1. Zn4Au4Cu [I4/mmm]: r2SCAN meta-GGA reflectance at 450 nm 63 %, reflectance at 550 nm 74 %, reflectance at 633 nm 78 %, reflectance at 650 nm 79 %